Computed values

formula; symmetry; system; theory; result
orthorhombic HfZrGe2O8; C222; cell parameters taken from HfZrTi2O8; r²SCAN; "average nearest-neighbour interatomic distance 1.945 angstrom; average Ge-site bond length (6 nearest neighbors) 1.950 angstrom"
cubic Ba2TiSnO6; Fm-3m; cell parameters taken from Ba2ZrSnO6; GGA-PBE; "average nearest-neighbour interatomic distance 2.245 angstrom; average Ti-site bond length (6 nearest neighbors) 2.047 angstrom"
orthorhombic W2MoN3; Amm2; +2% biaxial strain parallel to (001), zero out-of-plane strain; r²SCAN; "average nearest-neighbour interatomic distance 2.205 angstrom; d_min(Mo–first shell) 2.235 angstrom; distance from Mo to its farthest first-shell neighbor 2.251 angstrom"
Fe2PdNi; P4/mmm; +3% biaxial strain in the (001) plane, other dimensions held; GGA-PBEsol; "average nearest-neighbour interatomic distance 2.616 angstrom; d_min(Fe–first shell) 2.616 angstrom; distance from Fe to its farthest first-shell neighbor 2.633 angstrom"
cubic Li2Y; Fd-3m; cell parameters taken from Li2Ca; LDA; "average nearest-neighbour interatomic distance 3.178 angstrom; average Y-site bond length (16 nearest neighbors) 3.563 angstrom"
monoclinic MnFe2CoPd2; P2/m; cell parameters taken from MnFe2CoNi2; GGA-PBE; "average nearest-neighbour interatomic distance 2.405 angstrom; average Pd-site bond length (13 nearest neighbors) 2.624 angstrom"
Hf3S4Se2; -; sheet; GGA-PBEsol; "average nearest-neighbour interatomic distance 2.553 angstrom; distance between the outermost atomic planes 3.283 angstrom; unit-cell edge length a 3.638 angstrom; average Hf-site bond length (6 nearest neighbors) 2.575 angstrom"
trigonal CuInSe2; P3m1; +2% biaxial strain parallel to (0001), zero out-of-plane strain; GGA-PBEsol; "average nearest-neighbour interatomic distance 2.483 angstrom; d_min(Se–first shell) 2.433 angstrom; distance from Se to its farthest first-shell neighbor 2.694 angstrom"
orthorhombic Sn2SiC; Pmm2; cell parameters taken from Ge2SiC; GGA-PBE; "average nearest-neighbour interatomic distance 2.039 angstrom; first-shell ⟨d⟩ at the Sn site 2.382 angstrom"
monoclinic Al10P8SbAs; Pm; cell parameters taken from Ga10P8SbAs; GGA-PBE; "average nearest-neighbour interatomic distance 2.399 angstrom; average Al-site bond length (4 nearest neighbors) 2.427 angstrom"
trigonal Sn2NbSe3Te3; P3m1; cell parameters taken from Sn2VSe3Te3; PBE+D3(BJ); "average nearest-neighbour interatomic distance 2.770 angstrom; average Nb-site bond length (6 nearest neighbors) 2.742 angstrom"
wurtzite InP; P63mc; -3% biaxial strain parallel to (11-20), zero out-of-plane strain; GGA-PBEsol; "average nearest-neighbour interatomic distance 2.487 angstrom; d_min(P–first shell) 2.487 angstrom; distance from P to its farthest first-shell neighbor 2.496 angstrom"